formula; symmetry; case; theory; remark; highest phonon wavenumber at q = 0 (without LO–TO splitting) [1/cm]
InRuHfSc; P4mm; -; PET-MAD-S 1.6 (machine-learned potential); "doubtful: it relaxed to a cell whose proportions differ from the given one's by over 8%; without LO-TO splitting"; 251
ZnAg2Sm; R-3m; -; MACE-MPA-0 (machine-learned potential); "doubtful: it relaxed to a cell whose proportions differ from the given one's by over 8%; without LO-TO splitting"; 141
MoPdSi; Pnma; -; PBEsol; without LO-TO splitting; 405
C5H3Br2N; Fmm2; -; PET-MAD-S 1.6+D3(BJ) (machine-learned potential); without LO-TO splitting; 3215
C2H2Cl4; P2_1/c; at 1.5 GPa; r2SCAN+D3(BJ); without LO-TO splitting; 3119
Al2Co3Nb; P4/mmm; -; MACE-MPA-0 (machine-learned potential); without LO-TO splitting; 346
Na4Ga4As3P; P1; -; PET-OMAD-S (machine-learned potential); without LO-TO splitting; 283
HgZn4SeTe4; Cm; -; Stillinger-Weber (force field); without LO-TO splitting; 304
Ta2SrP2O11; Cm; -; PET-MAD-S 1.6 (machine-learned potential); without LO-TO splitting; 1158
Cs2GeI4; I4/mmm; -; PBEsol; without LO-TO splitting; 91
OsU2C2; I4/mmm; -; r2SCAN; "doubtful; without LO-TO splitting"; 597
HfMo2Si3C6; P3m1; -; PET-OMat-S (machine-learned potential); without LO-TO splitting; 799
ZrSr2O2Se2; I4/mmm; -; SevenNet-0 (machine-learned potential); without LO-TO splitting; 339
BeHg3CdSe5; Imm2; -; PET-MAD-S 1.6 (machine-learned potential); without LO-TO splitting; 444
Au3YB2; P6/mmm; -; SevenNet-0 (machine-learned potential); without LO-TO splitting; 443
HgZnTe2; P63mc; -; PBEsol; without LO-TO splitting; 187
Ba2CN2Cl2; C2/m; -; MACE-MPA-0 (machine-learned potential); without LO-TO splitting; 1995
AlRh2Nb2Sb; I-42d; -; PBEsol; without LO-TO splitting; 320
Ru12FeMn3; Im-3m; -; MACE-MPA-0 (machine-learned potential); without LO-TO splitting; 189
La4SbAs2Te; P2/m; -; PBEsol; without LO-TO splitting; 164
Co2Pt2Mo3Ta; Fmm2; -; PET-OMat-S (machine-learned potential); without LO-TO splitting; 242
GaNbHfC; P-6m2; -; PBEsol; without LO-TO splitting; 631
Pd7Co; I4/mmm; -; PET-OMat-S (machine-learned potential); without LO-TO splitting; 214
Ni4BaO7; P6_3/m; -; PBEsol; without LO-TO splitting; 638
CuCo; Pm-3m; -; LDA; without LO-TO splitting; 291
ZnNaCsS2; C2/c; -; MACE-MPA-0+D3(BJ) (machine-learned potential); without LO-TO splitting; 323
Pt7Zr4Ge6; Im-3m; -; PET-OMat-S (machine-learned potential); without LO-TO splitting; 228
Hf2Sn; I4/mmm; -; PBEsol; without LO-TO splitting; 154
LuMg6Ca; P-6m2; -; PBEsol+U; without LO-TO splitting; 244
VNb2TaN4; Pmm2; at 6 GPa; r2SCAN; without LO-TO splitting; 679
AlW2Ta; Fm-3m; -; PET-OMat-S (machine-learned potential); without LO-TO splitting; 298
In2Ge2O7; P43212; -; PBEsol; without LO-TO splitting; 876